compound & symmetry & theory & result \\
\hline
Sc$_3$Cu$_2$Zn$_7$ & No. 166 & DFT (r2SCAN) & Re ε$_r$ at 633 nm wavelength -6.7; imaginary part of the dielectric function at 633 nm 8.6 \\
MgHf$_2$Zn$_6$ & No. 191 & DFT (r2SCAN) & bulk elastic modulus 102 GPa \\